Computed values

Task: estimate the transition-state theory on r2SCAN+rVV10 result for Mo(CO)6 adsorbed on a full inhibitor layer of CF3COOH (bound by CF3COOH + OH* → C2O2F3* + H2O; 3.4 per nm²) on a-SiO2 with a surface OH coverage of 4.1 per nm² (supercell area 1.45 nm², p_gas = 10 Pa) (remark: not checked against measurements; one patch of a glass that a learned potential made; the slab has a lower form; with estimated vibrations).
Answer: log10 θ_eq of the intact molecule at 250 °C, neglecting reactions -7.4